- WS2 (tungsten disulfide), W knock-on, 2H phase, S coordination 6, 150 atoms, 0 K, r2SCAN+rVV10 a and c, Miller-Bravais recoil direction [-1 0.5 0.5 0.29], 24° from the nearest bond, impact parameter 1.0 Å relative to the S atom 2.2 Å ahead, one trajectory, recoil energy 20.6 eV: HSE06 on r2SCAN geometries (remark: not checked against measurements) trajectory maximum of E_pot − E_pot(perfect crystal) 18.20 eV
- the reaction MoO2Br2(g) + 5 Si2Cl6(g) + 2 H2(g) → MoSi2(s) + 1/2 SiBr4(g) + 15/2 SiCl4(g) + 2 H2O(g): ωB97M-V with measured sublimation enthalpies and rev-vdW-DF2's formation energy of the solid (remark: this method missed its lab check) ΔH_298K for the reaction -4.97 eV